Calculated properties

Compound, System, Method, Remark, Result
"oxygen vacancy with incorporated hydrogen near the interface of amorphous SiO2 on amorphous InGaZnO4, model 2", 1.3 Å into the a-InGaZnO4 from interface 2, HSE06, one site in one model; one charge is only metastable; the glass itself may hold the carrier; the passivant doesn't stay bonded at the defect; its depth differs with its charge; this method missed its lab check, (+3/+1) charge transition level above the a-InGaZnO4 VBM 3.09 eV
an O vacancy with added N near the interface of amorphous Al2O3 on amorphous InGaZnO4, 2.4 Å into the amorphous InGaZnO4 from interface 1, HSE06, one site in one model; the glass itself may hold the carrier; a nearby site is lower; a lower state of another sort isn't counted; includes a wider rearrangement of the stack; its depth differs with its charge; this method missed its lab check, (+3/+2) charge transition level above the a-InGaZnO4 VBM 1.69 eV